Computed values

| compound | system | functional | remark | log10 of the equilibrium fractional coverage by the intact molecule, ignoring reactions (400 °C) |
|---|---|---|---|---|
| amorphous SiO2 with 4.1 OH per nm² | MoO2Cl2 adsorbed on a full inhibitor layer of hexamethyldisilazane (bound by SiMe3(NHSiMe3) + H* → SiC3H9* + SiC3H11N; 2.8 per nm²), less one molecule per cell,, 1.45 nm² cell, gas at 10 Pa | transition-state theory on HSE06-D3(BJ)//r2SCAN+rVV10 | not checked against measurements; one patch of a glass that a learned potential made; the slab has a lower form; with estimated vibrations | -8.4 |